Computed values

## Hf$_2$Zn in I4/mmm
Ziman's formula (on r²SCAN's electron-phonon coupling, with PBEsol's spin-orbit correction) results
phonon-limited (1/ρ)(dρ/dT) at T = 300 K: 0.350 % per K

## Sc4GeTe3 in Cmmm
Ziman's formula (on r²SCAN's electron-phonon coupling, with PBEsol's spin-orbit correction) results
phonon-limited (1/ρ)(dρ/dT) at T = 300 K: 0.364 % per K

## BiS$_2$Sc$_4$ in Cmcm
Ziman's formula (on r²SCAN's electron-phonon coupling, with PBEsol's spin-orbit correction) results
phonon-limited (1/ρ)(dρ/dT) at T = 300 K: 0.368 % per K

## ordered Hf$_{0.125}$Zr$_{0.875}$ in P$\bar{6}$m2, spin-orbit: if heavy
Ziman's formula (on r²SCAN's electron-phonon coupling, with PBEsol's spin-orbit correction) results
phonon-limited (1/ρ)(dρ/dT) at T = 300 K: 0.350 % per K

## ordered Hf$_{0.5}$Zr$_{0.5}$Ir in Cmcm
Ziman's formula (on r²SCAN's electron-phonon coupling, with PBEsol's spin-orbit correction) results
phonon-limited (1/ρ)(dρ/dT) at T = 300 K: 0.352 % per K

## ordered Hf$_{0.25}$Zr$_{0.75}$N in P$\bar{6}$m2, spin-orbit: if heavy
Ziman's formula (on r²SCAN's electron-phonon coupling, with PBEsol's spin-orbit correction) results
phonon-limited (1/ρ)(dρ/dT) at T = 300 K: 0.445 % per K

## Al$_4$C$_5$Hf$_2$ in R$\bar{3}$m
Ziman's formula (on r²SCAN's electron-phonon coupling, with PBEsol's spin-orbit correction) results
phonon-limited (1/ρ)(dρ/dT) at T = 300 K: 0.476 % per K

## Y2C2Te in C2/c
Ziman's formula (on r²SCAN's electron-phonon coupling, with PBEsol's spin-orbit correction) results
phonon-limited (1/ρ)(dρ/dT) at T = 300 K: 0.366 % per K

## La$_2$Sb$_4$Zn in P$\bar{4}$m2
Ziman's formula (on r²SCAN's electron-phonon coupling, with PBEsol's spin-orbit correction) results
phonon-limited (1/ρ)(dρ/dT) at T = 300 K: 0.344 % per K

## InSc$_2$Sn$_3$ in I4$_1$/amd
Ziman's formula (on r²SCAN's electron-phonon coupling, with PBEsol's spin-orbit correction) results
phonon-limited (1/ρ)(dρ/dT) at T = 300 K: 0.353 % per K

## Ba$_2$Pt$_3$ in P$\bar{3}$m1, spin-orbit: if heavy
Ziman's formula (on r²SCAN's electron-phonon coupling, with PBEsol's spin-orbit correction) results
phonon-limited (1/ρ)(dρ/dT) at T = 300 K: 0.342 % per K

## C$_3$W$_2$Y$_2$ in C2/m
Ziman's formula (on r²SCAN's electron-phonon coupling, with PBEsol's spin-orbit correction) results
phonon-limited (1/ρ)(dρ/dT) at T = 300 K: 0.448 % per K